Simulation summary

Compound	Method	Remark	Activation energy from the adsorbed reactant [eV]
F-transfer step from adsorbed BF2 to the Pt(111) surface, BF2* → BF* + F*	rev-vdW-DF2	this method missed its lab check	1.36